With scalar-relativistic LDA, we obtain for a two-atom system of uncharged Sn and Tl in free space (lowest electronic state found, relative to the separate atoms) (remark: not checked against measurements; lacks spin-orbit coupling, which matters here) an interaction potential at an internuclear distance of 2 Å of 2.423 eV, an interaction potential at an internuclear distance of 2.2 Å of -0.325 eV, an interaction potential at an internuclear distance of 2.4 Å of -1.742 eV and an interaction potential at an internuclear distance of 2.6 Å of -2.343 eV.
Calculations on WF6 on hydroxylated β-Ga2O3(010) carrying 5.8 on-top and 5.8 bridging OH groups per square nanometre (coverage 0.73 per nm², intact) with r²SCAN+rVV10 (remark: at best metastable, as a reacted form is lower in r2SCAN+rVV10; a bond of the surface opens) yield a sum of the net atomic Bader charges over the adsorbate of -0.54 e and a shift in the local vacuum level above the surface upon adsorption of 0.33 eV.
Calculations on half-Heusler MgAuSn in F-43m ((111) top surface, current along [10-1], single crystal with fully diffuse surfaces) with r²SCAN + a Boltzmann size-effect model (remark: not checked against measurements; its bulk resistivity comes from a calculation that missed its lab check) yield a ρ(295 K) of a square wire, w = h = 5 nm of 33.1 uOhm cm, a ρ(295 K) of a square wire, w = h = 10 nm of 20.0 uOhm cm and a ρ(295 K) of a square wire, w = h = 20 nm of 13.4 uOhm cm.
With r²SCAN with a full core hole, we obtain for the O atom (of those within 4 Å) whose 1s level changes most at an O vacancy (charge 0) in amorphous indium gallium zinc oxide with an atomic ratio of In:Ga:Zn = 4:1:1 (remark: such values missed their lab check; a learned potential made the glass; some sites may ionize in a larger cell; some sites aren't minima in HSE06; some sites include a lasting rearrangement of the glass) a photon energy at which the O K-edge absorption cross-section rises to 0.25 Mb (mean of 12 sites, 1 eV broadening, calibrated on the experimental ZnO peak) of 531.53 eV, an O K-edge onset (σ = 0.25 Mb, 1 eV broadening, calibrated to expt. ZnO peak, min. of 12 sites) of 530.68 eV, an O K-edge XANES onset energy (maximum across 12 sites, 0.25 Mb cross-section criterion, 1 eV broadening, energy scale aligned with the measured ZnO peak) of 532.29 eV, a 1σ scatter of the O K-edge XAS onset over 12 sites of 0.50 eV, an O K-edge XAS centroid (528–548 eV, 1 eV broadening, calibrated to the measured ZnO peak, averaged over 12 sites) of 538.38 eV and a spectral centre of mass of the O K-edge absorption (528 to 548 eV, 1 eV smearing, calibrated using the measured peak of ZnO, minimum among 12 sites) of 538.10 eV.
With r²SCAN+rVV10 on rescaled rev-vdW-DF2 geometries, we obtain for substitutional B on the Rh site 0.5 Å below the Si-terminated (011) surface of MnP-type RhSi (axes b < a < c, B relaxes off the site) (remark: the same calculation in rev-vdW-DF2 missed its lab check on pure metals) a ΔE_sub (B from BH3(g) − 3/2 H2(g), Rh to Rh(s)) of 2.08 eV and an impurity segregation energy, E(this site) − E(same site type 3.3 Å deep) of -0.60 eV.
Calculations on the gas-phase dissociative electron attachment e⁻ + AlOF → AlF + O⁻ with ωB97M-V//ωB97X-D3(BJ) (remark: not checked against measurements) yield a reaction threshold energy from thermochemistry at 0 K of 2.50 eV.
With LAK on r²SCAN geometries, we obtain for an O atom (bonded to 2 In and 1 Ga; 3.63 Å from the defect) at interstitial H (charge +1; as a hydroxyl; nearest metals In at 2.5 Å, In at 2.7 Å, In at 2.7 Å, In at 2.9 Å and In at 3.0 Å) in amorphous indium-gallium oxide (3:1 In:Ga) (remark: such values missed their lab check; a learned potential made the glass; includes a lasting rearrangement of the glass) a C_Q (e²qQ/h) of ¹⁷O of 5.05 MHz.
Calculations on the gas-phase reaction Hf(N(CH3)2)3Cp + HOSiH2OSiH2OH → Hf(OSiH2OSiH2OH)(N(CH3)2)2Cp + HN(CH3)2 (second reactant: a molecular model of a pair of neighbouring silanols; surface modeled: silica) with PBE0-D3(BJ)//ωB97X-D3(BJ) (remark: not checked against measurements; a proton relay through the neighboring OH wasn't searched, and can be far lower) yield a ΔH‡(298 K) relative to separated reactants on the singlet surface of -56.8 kJ mol⁻¹.